Calculated properties

A complex of an yttrium substitutional on hafnium and a titanium substitutional on hafnium (YHf–TiHf) in ordered Hf0.5Zr0.5O2 (Pc) (polar orthorhombic phase, Hf and Zr in alternate (001) planes, charge -1, atom: Y with 7 O at 2.15 to 2.36 Å, part of the defect) was studied in PBEsol ΔSCF on r²SCAN geometries (remark: such values missed their lab check, which had only other elements), where its Y 3d core-level binding energy shift relative to substitutional Y on the Hf site in charge state -1 equals 0.12 eV.